DFT results

compound	space group	case	theory	remark	Hall carrier concentration nH at 295 K (from the magnitude of the mean RH) [×10²² cm⁻³]	295 K Hall mobility per nm of MFP [cm²/Vs]
CaBe2Ge2-type SrPd2Sb2	-	r2SCAN-relaxed structure	r²SCAN + Boltzmann transport with a constant mean free path	this method missed its lab check; so anisotropic that a polycrystal's value can lie far from the mean	4.44	0.750
NaPd3O4	Pm-3n	r2SCAN structure	LAK + Boltzmann transport with a constant mean free path	the same calculation in r2SCAN missed its lab check	4.84	0.590
Lu5Ge3C	P63/mcm	r2SCAN structure	r²SCAN + Boltzmann transport with a constant mean free path	this method missed its lab check; the bands' parts of the mean Hall coefficient nearly cancel, so unequal scattering could change even its sign; so anisotropic that a polycrystal's value can lie far from the mean	2.58	0.888
Mo1 N1 Ta1	P4/nmm	r2SCAN-relaxed structure	HSE06 + Boltzmann transport with a constant mean free path	the same calculation in r2SCAN missed its lab check; the lattice has imaginary phonons at 295 K in one or more functionals; so anisotropic that a polycrystal's value can lie far from the mean	2.28	2.01
YNiGa4	Cmcm	r2SCAN structure, axes a < c < b	r²SCAN + spin-orbit coupling + Boltzmann transport with a constant mean free path	the same calculation in r2SCAN missed its lab check	3.03	1.28
L12 LuPd3	-	r2SCAN-relaxed structure	HSE06 + Boltzmann transport with a constant mean free path	the same calculation in r2SCAN missed its lab check	4.51	0.873
ScCu2	I4/mmm	r2SCAN structure	r²SCAN + Boltzmann transport with a constant mean free path	this method missed its lab check	21.0	0.213
As1 C1 V3	Cmcm	relaxed using the r2SCAN functional, a the shortest axis and b the longest	LAK + Boltzmann transport with a constant mean free path	the same calculation in r2SCAN missed its lab check	3.93	1.26